Calculated properties

Crystal, Case, Theory, Remark, Result
"wurtzite ZnO alloyed with Li and Sc at 8.33% and 8.33% of the cation sites, respectively", "stress-free, one quasi-random Zn40Li4Sc4O48 cell", hybrid DFT (HSE06), not checked against measurements, open-circuit longitudinal sound velocity along the c axis 5.80 km/s
otherwise H-covered Ge(001)-2×1, "reaction Br* + H* → HBr(g) (recombinative desorption) at the two atoms of one dimer (Ge-Br and Ge-H), 2.56 nm² cell", r2SCAN+rVV10, the saddle may be that of another motion, "TS distance between the Br and H atoms that become bonded 1.42 Å; R(Ge-H) in the transition-state geometry, bond broken 3.93 Å; R(Ge-Br) in the transition-state geometry, bond broken 2.98 Å; lower bound on ν_imag at the transition state 107 cm⁻¹"